Calculated properties

| compound | symmetry | theory | result |
|---|---|---|---|
| Fe2(OH)3Cl | C2/m | r2SCAN+U | density of states effective mass for electrons 0.39 m0; effective conduction band density of states (300 K) 6.1e+18 cm^-3; gap to the next-higher conduction band in the same spin channel 0.33 eV; exchange splitting between the conduction band minima of the two spin channels 0.01 eV; hole effective mass 18 m0; m_dh* 12 m0 |
| NaCuHfTeSe2 | Cmcm | r²SCAN | ⟨q_Bader⟩(Na) 0.87 e; ⟨q_Bader⟩(Cu) 0.21 e; ⟨q_Bader⟩(Hf) 2.02 e; ⟨q_Bader⟩(Te) -0.89 e; ⟨q_Bader⟩(Se) -1.10 e |
| ordered KI₀.₅Br₀.₅ | Pmmn | r2SCAN + spin-orbit coupling | valence-band spin-splitting energy 0.00 meV; linear-in-k valence-band spin-splitting parameter 0.00 eV Å; conduction-electron spin splitting 0.00 meV; conduction band spin splitting parameter α_c 0.00 eV Å |
| TaNb5Mo6 | Immm | r²SCAN | elastic constant C11 326 GPa; elastic constant C12 148 GPa; elastic constant C13 212 GPa; elastic constant C22 395 GPa; elastic constant C23 147 GPa; elastic constant C33 326 GPa |